Task: estimate the HSE06 hybrid DFT result for Mg2NiH4 (C2/c).
Answer: computed lowest direct bandgap 2.63 eV
In experiments on Mg2NiH4 (C2/c), the band gap is 1.68 eV (low-temperature monoclinic, powder, resistivity and reflection).

Task: estimate the HSE06 hybrid DFT result for RbAlO2 (Fd-3m).
Answer: computed lowest direct bandgap 5.09 eV

Task: estimate the HSE06 hybrid DFT result for Ga4GeO7 (Pmn2_1, No. 31).
Answer: computed lowest direct bandgap 4.37 eV and computed energy gap including spin-orbit interaction 4.12 eV

Task: estimate the HSE06 hybrid DFT result for Zr3WN6 (Cmc21).
Answer: computed lowest direct bandgap 2.94 eV

Q: What does r2SCAN0 give for NaRaP3O9·3H2O (P-1, No. 2)?
A: The computed lowest direct bandgap is 8.34 eV, the mass density is 3.22 g/cm3 and the decomposition energy (negative if stable) is 37 meV/atom.

Task: estimate the HSE06 hybrid DFT result for RhAgS2 (R3m, No. 160).
Answer: computed lowest direct bandgap 1.81 eV and computed energy gap including spin-orbit interaction 1.59 eV

Task: estimate the HSE06 hybrid DFT result for scheelite-type ZnCaF4.
Answer: computed lowest direct bandgap 7.76 eV

Q: What does HSE06 hybrid DFT give for ZnHg2S3 (Cmc2_1, No. 36)?
A: The computed lowest direct bandgap is 1.26 eV and the computed energy gap including spin-orbit interaction is 1.25 eV.